Computed values

Compound  Symmetry  System  Functional  Remark  Energy of defect formation with the Fermi level at the gap centre [eV]
BaCu2O2  I41/amd  Ba on Cu's site, in the growth that favours it most  r2SCAN with HSE06 band edges  further charges may be stable  1.66
Zn$_2$As$_2$O$_7$  #15  Eu$_{Zn}$ defect, 8f site at (0.16, 0.32, 0.17), most favorable growth conditions for the defect  r2SCAN with HSE06 band edges  -  0.77
BaSn$_2$O$_3$  #15  Ba$_{Sn}$ defect, growth conditions giving the lowest defect formation energy  r2SCAN with HSE06 band edges  -  0.67
Ba$_4$Ti$_3$O$_{10}$  #42  Nb$_{Ti}$ defect, 4a (0, 0, 0.49), allowed μ$_i$ giving the lowest defect ΔH$_f$  r2SCAN with HSE06 band edges  further charges may be stable  -1.38
Y$_3$ScO$_6$  #148  Sc$_{Y}$ defect, growth conditions giving the lowest defect formation energy  r2SCAN with HSE06 band edges  further charges may be stable  0.32
Ba2MgSi2O7  C2/c  Si on Mg's site, in the growth that favours it most  r2SCAN with HSE06 band edges  further charges may be stable  -0.99
open-framework Si (Si24)  -  B$_{Si}$ defect, 8f site at (0, 0.03, 0.09), most favorable growth conditions for the defect  r2SCAN with HSE06 band edges  -  0.86
MgO  #225  Ti$_{Mg}$ defect, growth conditions giving the lowest defect formation energy  r2SCAN with HSE06 band edges  -  -0.37
foordite (SnNb$_2$O$_6$)  -  Ni$_{Nb}$ defect, growth conditions giving the lowest defect formation energy  r2SCAN with HSE06 band edges  -  1.99
Bi$_3$TaO$_7$  #2  Ta$_{i}$ defect, growth conditions giving the lowest defect formation energy  r2SCAN with HSE06 band edges  further charges may be stable  3.31
Li$_7$TaO$_6$  #146  Cl$_{O}$ defect, 9b position, fractional coordinates 0.06, 0.35, 0.93, optimal growth conditions for forming the defect  r2SCAN with HSE06 band edges  further charges may be stable  0.83
SrZrF$_6$  #67  Nb$_{Zr}$ defect, growth conditions giving the lowest defect formation energy  r2SCAN with HSE06 band edges  -  -1.00
La4Si2O7Se3  I41/amd  Gd on La's site, site 16g at 0.17 0.42 0.88, in the growth that favours it most  r2SCAN with HSE06 band edges  -  0.13
HfSnO$_4$  #65  Sb$_{Sn}$ defect, growth conditions giving the lowest defect formation energy  r2SCAN with HSE06 band edges  -  -0.74
Ca3N2  R-3c  O on N's site, in the growth that favours it most  r2SCAN with HSE06 band edges  further charges may be stable  0.01
α-Al$_2$O$_3$  #167  Re$_{Al}$ defect, growth conditions giving the lowest defect formation energy  r2SCAN with HSE06 band edges  -  2.72
HfTiO$_4$  #88  Ti$_{i}$ defect, growth conditions giving the lowest defect formation energy  r2SCAN with HSE06 band edges  further charges may be stable  -1.47
orthorhombic LaYO$_3$  -  Cl$_{O}$ defect, 8d (0.19, 0.57, 0.69), at the defect's most favourable chemical potentials  r2SCAN with HSE06 band edges  -  0.68
Sr$_2$TiO(PO$_4$)$_2$  #9  Nb$_{Ti}$ defect, growth conditions giving the lowest defect formation energy  r2SCAN with HSE06 band edges  further charges may be stable  -1.32
Sr$_7$GeN$_6$  #60  S$_{N}$ defect, 8d (0.17, 0.09, 1.0), μ$_i$ fixed by the compound's decomposition products  r2SCAN with HSE06 band edges  further charges may be stable  0.51
LuBi$_3$O$_6$  #148  Bi$_{Lu}$ defect, 3a (0, 0, 0), allowed μ$_i$ giving the lowest defect ΔH$_f$  r2SCAN with HSE06 band edges  further charges may be stable  0.47
wolframite-type MgWO4  P2/c  Mg on W's site, in the growth that favours it most  r2SCAN with HSE06 band edges  -  5.32
HgCdO$_2$  #166  Ni$_{Cd}$ defect, in equilibrium with the competing phases the host would decompose into  r2SCAN with HSE06 band edges  -  0.47
InNbO$_4$  #12  F$_{O}$ defect, Wyckoff position 4i (0.13, 0, 0.99), at the chemical potential limit that most favours the defect  r2SCAN with HSE06 band edges  further charges may be stable  -0.56
GaAlF$_6$  #148  Mg$_{Ga}$ defect, growth conditions giving the lowest defect formation energy  r2SCAN with HSE06 band edges  further charges may be stable  -0.29
double perovskite La$_2$ZnTiO$_6$  -  Ho$_{La}$ defect, growth conditions giving the lowest defect formation energy  r2SCAN with HSE06 band edges  -  0.46
Sr$_2$Sc$_2$(B$_2$O$_5$)(BO$_3$)$_2$  #2  Mg$_{Sc}$ defect, growth conditions giving the lowest defect formation energy  r2SCAN with HSE06 band edges  further charges may be stable  -0.28
inverse perovskite Ca$_3$SnO  -  Cl$_{O}$ defect, growth conditions giving the lowest defect formation energy  r2SCAN with HSE06 band edges  further charges may be stable  1.07
InGa$_3$O$_6$  #8  Cl$_{O}$ defect, 2a (0.31, 0, 0.41), allowed μ$_i$ giving the lowest defect ΔH$_f$  r2SCAN with HSE06 band edges  further charges may be stable; The perfect crystal gains by a distortion that a defect or a carrier set off in another calculation, so it is probably unstable at 0 K, and these numbers are for the undistorted form  0.45
Ba$_3$CdTa$_2$O$_9$  #164  Ni$_{Ta}$ defect, growth conditions giving the lowest defect formation energy  r2SCAN with HSE06 band edges  -  0.47
β-TeO$_3$  -  F$_{O}$ defect, in equilibrium with the competing phases the host would decompose into  r2SCAN with HSE06 band edges  further charges may be stable  -0.23
Mg2Ti3O8  P63mc  Al on Ti's site, in the growth that favours it most  r2SCAN with HSE06 band edges  further charges may be stable  0.84